Simulation summary

| Compound | Symmetry | Case | Method | Volume [Å³/atom] |
|---|---|---|---|---|
| HfZrNbN3 | Imm2 | -0.8% biaxial strain in the (001) plane | PET-OMAD-S (machine-learned potential) | 11 |
| In2Ga2PAs2Sb | Pmm2 | -0.8% uniaxial strain along [001] | revPBE+D3(BJ) | 26 |